Simulation summary

Calculations on Ba6Te3SCl2 (C2/m) with r2SCAN+rVV10 yield a states at the Fermi level per eV per atom of its element (Ba 5d) of 0.67, a states at the Fermi level per eV per atom of its element (Te 5s) of 0.001, a states at the Fermi level per eV per atom of its element (Te 5p) of 0.040, a states at the Fermi level per eV per atom of its element (S 3p) of 0.035 and a states at the Fermi level per eV per atom of its element (Cl 3p) of 0.026. With DFT (r2SCAN), we obtain for SrNiZrS3 (Cmcm) a states at the Fermi level per eV per atom of its element (Sr 4d) of 0.037, a states at the Fermi level per eV per atom of its element (Ni 3d) of 0.27, a states at the Fermi level per eV per atom of its element (Zr 4d) of 0.24 and a states at the Fermi level per eV per atom of its element (S 3p) of 0.045. With DFT (r2SCAN), we obtain for Ca2NiRh3Sn4 (P-4m2) a states at the Fermi level per eV per atom of its element (Ca 3d) of 0.42, a states at the Fermi level per eV per atom of its element (Ni 3d) of 0.94, a states at the Fermi level per eV per atom of its element (Rh 4d) of 0.75, a states at the Fermi level per eV per atom of its element (Sn 5s) of 0.061 and a states at the Fermi level per eV per atom of its element (Sn 5p) of 0.52. With DFT (r2SCAN), we obtain for Ti3TaIn2 (P-3m1) a states at the Fermi level per eV per atom of its element (Ti 3d) of 1.04, a states at the Fermi level per eV per atom of its element (Ta 5d) of 0.67, a states at the Fermi level per eV per atom of its element (In 5s) of 0.006 and a states at the Fermi level per eV per atom of its element (In 5p) of 0.12. Calculations on Ag2Mn3O8 (C2/m) with r2SCAN+U yield a states at the Fermi level per eV per atom of its element (Ag 4d) of 0.48, a states at the Fermi level per eV per atom of its element (Mn 3d) of 0.073 and a states at the Fermi level per eV per atom of its element (O 2p) of 0.18. With DFT (r2SCAN), we obtain for HoNiGe2 (Cmcm) a states at the Fermi level per eV per atom of its element (Ho 5d) of 0.44, a states at the Fermi level per eV per atom of its element (Ni 3d) of 0.44, a states at the Fermi level per eV per atom of its element (Ge 4s) of 0.055 and a states at the Fermi level per eV per atom of its element (Ge 4p) of 0.21. Calculations on Ba3Zn11 (Immm) with DFT (r2SCAN) yield a states at the Fermi level per eV per atom of its element (Ba 5d) of 1.11 and a states at the Fermi level per eV per atom of its element (Zn 3d) of 0.007. Calculations on NbFe8Al3 (P3m1) with DFT (r2SCAN) yield a states at the Fermi level per eV per atom of its element (Nb 4d) of 0.62, a states at the Fermi level per eV per atom of its element (Fe 3d) of 0.58 and a states at the Fermi level per eV per atom of its element (Al 3p) of 0.22. Calculations on VCo4Ga5 (P4/mmm) with DFT (r2SCAN) yield a states at the Fermi level per eV per atom of its element (V 3d) of 0.56, a states at the Fermi level per eV per atom of its element (Co 3d) of 0.32, a states at the Fermi level per eV per atom of its element (Ga 4s) of 0.006 and a states at the Fermi level per eV per atom of its element (Ga 4p) of 0.067. With DFT (r2SCAN), we obtain for TaPt2Cu2 (C2/m) a states at the Fermi level per eV per atom of its element (Ta 5d) of 0.42, a states at the Fermi level per eV per atom of its element (Pt 5d) of 0.19 and a states at the Fermi level per eV per atom of its element (Cu 3d) of 0.048. With DFT (r2SCAN), we obtain for Au3In4 (C2/m) a states at the Fermi level per eV per atom of its element (Au 5d) of 0.068, a states at the Fermi level per eV per atom of its element (In 5s) of 0.083 and a states at the Fermi level per eV per atom of its element (In 5p) of 0.42. Calculations on Ca2ZrPt4Ga3 (P-4m2) with DFT (r2SCAN) yield a states at the Fermi level per eV per atom of its element (Ca 3d) of 0.36, a states at the Fermi level per eV per atom of its element (Zr 4d) of 1.26, a states at the Fermi level per eV per atom of its element (Pt 5d) of 0.25, a states at the Fermi level per eV per atom of its element (Ga 4s) of 0.045 and a states at the Fermi level per eV per atom of its element (Ga 4p) of 0.49.